First-principles data

clean (0001) surface of ruthenium, HfCl4 adsorbed on a full inhibitor layer of CF3C2H4SH (bound by CF3C2H4SH → C3H4SF3* + ½ H2; 5.7 per nm²), 1.57 nm² periodic slab model by transition-state theory on optB88-vdW//r2SCAN+rVV10 (remark: not checked against measurements; with estimated vibrations) → log10 of the rate constant of molecular desorption in s⁻¹ (150 °C) 12.7
a-SiO2 slab with 4.1 surface OH per nm², MoCl5 adsorbed on a full inhibitor layer of benzoic acid (bound by PhCOOH + OH* → C7H5O2* + H2O; 3.4 per nm²), 1.45 nm² periodic slab model by rev-vdW-DF2//r2SCAN+rVV10 (remark: not checked against measurements; one patch of a glass that a learned potential made; the slab has a lower form) → molecular adsorption energy (negative if bound) -0.64 eV